PBEsol+DMFT predicts that RhMn3Te8 [R-3m] has a theoretical energy band gap of 0.0 eV.